Calculated properties

NbCrMnAl (space group F4̄3m) by r2SCAN → computed E_gap 0.00 eV